DFT results

La2O2Se in #164 was studied in a learned potential, on slabs that it relaxed and DFT didn't, where its mean surface energy of the equilibrium shape, from slabs that a learned potential relaxed and DFT didn't equals 0.76 J/m², its share of the equilibrium shape on its main form of face, from slabs that a learned potential relaxed and DFT didn't equals 93 %, its flatness of the equilibrium shape, from slabs that a learned potential relaxed and DFT didn't equals 1, its elongation of the equilibrium shape, from slabs that a learned potential relaxed and DFT didn't equals 1.23 and its sphericity of the equilibrium shape, from slabs that a learned potential relaxed and DFT didn't equals 0.83.
Within a learned potential, on slabs that it relaxed and DFT didn't, CuNiF4 in Cmmm is found to have a mean surface energy of the equilibrium shape, from slabs that a learned potential relaxed and DFT didn't of 0.56 J/m², a share of the equilibrium shape on its main form of face, from slabs that a learned potential relaxed and DFT didn't of 50 %, a flatness of the equilibrium shape, from slabs that a learned potential relaxed and DFT didn't of 1.07, an elongation of the equilibrium shape, from slabs that a learned potential relaxed and DFT didn't of 1.11 and a sphericity of the equilibrium shape, from slabs that a learned potential relaxed and DFT didn't of 0.92.
Within a learned potential, on slabs that it relaxed and DFT didn't, Sc2Rh5B2Sb in #127 is found to have a mean surface energy of the equilibrium shape, from slabs that a learned potential relaxed and DFT didn't of 2.08 J/m², a share of the equilibrium shape on its main form of face, from slabs that a learned potential relaxed and DFT didn't of 31 %, a flatness of the equilibrium shape, from slabs that a learned potential relaxed and DFT didn't of 1, an elongation of the equilibrium shape, from slabs that a learned potential relaxed and DFT didn't of 1.01 and a sphericity of the equilibrium shape, from slabs that a learned potential relaxed and DFT didn't of 0.96.
Gd3O4Br in #123 was studied in a learned potential, on slabs that it relaxed and DFT didn't, where its mean surface energy of the equilibrium shape, from slabs that a learned potential relaxed and DFT didn't equals 0.67 J/m², its share of the equilibrium shape on its main form of face, from slabs that a learned potential relaxed and DFT didn't equals 56 %, its flatness of the equilibrium shape, from slabs that a learned potential relaxed and DFT didn't equals 2.38, its elongation of the equilibrium shape, from slabs that a learned potential relaxed and DFT didn't equals 1 and its sphericity of the equilibrium shape, from slabs that a learned potential relaxed and DFT didn't equals 0.81.
Within a learned potential, on slabs that it relaxed and DFT didn't, zinc blende ZnO is found to have a mean surface energy of the equilibrium shape, from slabs that a learned potential relaxed and DFT didn't of 1.27 J/m², a share of the equilibrium shape on its main form of face, from slabs that a learned potential relaxed and DFT didn't of 100 %, a flatness of the equilibrium shape, from slabs that a learned potential relaxed and DFT didn't of 1, an elongation of the equilibrium shape, from slabs that a learned potential relaxed and DFT didn't of 1 and a sphericity of the equilibrium shape, from slabs that a learned potential relaxed and DFT didn't of 0.90.
titanium mercury oxide (Ti2Hg2O) in #164 (face: (0 0 1)) was studied in a learned potential, on slabs that it relaxed and DFT didn't, where its mean surface energy of the equilibrium shape, from slabs that a learned potential relaxed and DFT didn't equals 1.25 J/m², its share of the equilibrium shape on its main form of face, from slabs that a learned potential relaxed and DFT didn't equals 24 %, its flatness of the equilibrium shape, from slabs that a learned potential relaxed and DFT didn't equals 1, its elongation of the equilibrium shape, from slabs that a learned potential relaxed and DFT didn't equals 1.04, its sphericity of the equilibrium shape, from slabs that a learned potential relaxed and DFT didn't equals 0.93 and its share of the equilibrium shape on {001}, from slabs that a learned potential relaxed and DFT didn't equals 18 %.
Within a learned potential, on slabs that it relaxed and DFT didn't, LuSF in #166 is found to have a mean surface energy of the equilibrium shape, from slabs that a learned potential relaxed and DFT didn't of 0.82 J/m², a share of the equilibrium shape on its main form of face, from slabs that a learned potential relaxed and DFT didn't of 70 %, a flatness of the equilibrium shape, from slabs that a learned potential relaxed and DFT didn't of 1, an elongation of the equilibrium shape, from slabs that a learned potential relaxed and DFT didn't of 1.32 and a sphericity of the equilibrium shape, from slabs that a learned potential relaxed and DFT didn't of 0.88.
Within a learned potential, on slabs that it relaxed and DFT didn't, ScTi2Sb in Cmcm is found to have a mean surface energy of the equilibrium shape, from slabs that a learned potential relaxed and DFT didn't of 1.60 J/m², a share of the equilibrium shape on its main form of face, from slabs that a learned potential relaxed and DFT didn't of 38 %, a flatness of the equilibrium shape, from slabs that a learned potential relaxed and DFT didn't of 1.31, an elongation of the equilibrium shape, from slabs that a learned potential relaxed and DFT didn't of 1.01 and a sphericity of the equilibrium shape, from slabs that a learned potential relaxed and DFT didn't of 0.93.
Within a learned potential, on slabs that it relaxed and DFT didn't, samarium oxide (Sm2O3) in #36 is found to have a mean surface energy of the equilibrium shape, from slabs that a learned potential relaxed and DFT didn't of 1.25 J/m², a share of the equilibrium shape on its main form of face, from slabs that a learned potential relaxed and DFT didn't of 30 %, a flatness of the equilibrium shape, from slabs that a learned potential relaxed and DFT didn't of 1.02, an elongation of the equilibrium shape, from slabs that a learned potential relaxed and DFT didn't of 1.01 and a sphericity of the equilibrium shape, from slabs that a learned potential relaxed and DFT didn't of 0.94.